DFT results

Q: What does WC+SOC give for TaMoPd10 (space group C2/m)?
A: The D(E) averaged from about 0.4 eV below to about 0.4 eV above E_F is 0.726 states/eV per atom.

Q: What does vdW-DF-cx give for TiSiC2 (space group P63mc, no. 186) (-4.5% (10-10) biaxial strain)?
A: The calculated band gap is 0.94 eV.

Task: estimate the r²SCAN result for BaSr2CaSe4 (space group Cmmm) (-1.5% biaxial strain in the (010) plane).
Answer: volume 30.3 Å³/atom

Q: What does GGA-PBEsol give for the potassium scandium sulfide KScS2 (space group P-3m1, no. 164) (remark: without LO-TO splitting)?
A: The highest optical phonon frequency at Γ is 339 cm-1.